{"formula": "ZrTiGe2Se2", "sg": "P4mm", "case": "on the lattice of ZrTiSi2Se2", "xc": "PET-MAD-S 1.6 (machine-learned potential)", "bulk modulus B [GPa]": 93}
{"formula": "Mg4Pt2PdAu", "sg": "R-3m", "xc": "r2SCAN meta-GGA", "average DOS within approximately ±0.2 eV of the Fermi level [states/eV per atom]": 0.312, "C11 [GPa]": 183.4, "C12 [GPa]": 92.73, "C13 [GPa]": 67.51, "C33 [GPa]": 208.0, "C44 [GPa]": 21.68}